Computed values

Task: estimate the r²SCAN+rVV10 result for the reaction OctSH → SH* + C8H17* (OctSH = 1-octanethiol) on pristine Cu(111) (slab cell with a surface area of 1.48 nm²).
Answer: Bader charge of the reacting Cu atom at the transition state 0.12 e, Bader charge of the reacting C atom at the transition state -0.06 e and Bader charge of the reacting S atom at the transition state -0.32 e